First-principles data

bilayer of one GaSe-type InS layer on one polar α-In2Se3-type In2S3 layer, 1×1/1×1 commensurate cells, polar layer strained to fit, polarization directed away from InS (GaSe type), which sits on the polar layer's sixfold face | HSE06-D3(BJ) on r²SCAN+rVV10 geometries (remark: not checked against measurements) | V(top vacuum) − V(bottom vacuum): -1.666 V
monolayer PtS2 on a polar monolayer of α-In2Se3-type Al2Te3, 2×2 on √3×√3 cells, rotated by 30°, the polar layer strained to fit, the polar layer's dipole towards PtS2, which lies on its fourfold side | HSE06-D3(BJ) on r²SCAN+rVV10 geometries (remark: not checked against measurements) | V(top vacuum) − V(bottom vacuum): 1.315 V